compound  symmetry  case  method  Ag vacancy migration barrier along the lowest-energy path (machine-learning potential) [eV]
Ag1 In1 Se4 Zn2  I-4  ion: Ag, by: vacancy, directions: 1  a learned potential (on structures that it relaxed and DFT didn't)  1.64